Calculated properties

tetragonal B<sub>2</sub>C<sub>2</sub>Sc (space group No. 140) by LAK => electronic DOS in a window of about ±0.2 eV centered on the Fermi energy 0.205 states/eV per atom
tetragonal ordered CuSn<sub>0.5</sub>Ge<sub>0.5</sub>Te<sub>2</sub> (space group No. 121) by PBEsol => electronic DOS in a window of about ±0.2 eV centered on the Fermi energy 0.542 states/eV per atom